Simulation summary

Within r2SCAN meta-GGA, an Al-for-Si substitution (site 5 of 5) in Si5C7 (space group Pm, #6) (site fraction 1/20) (remark: doubtful) is found to have an energy of substitution of 1.17 eV.
Within HSE06 hybrid DFT, Sb substituting for Te (site 1 of 3) in NbW3S5Te3 (space group P3m1) (1 in 12) (remark: doubtful: it includes the strain energy of another functional's geometry) is found to have an energy of substitution of 1.14 eV.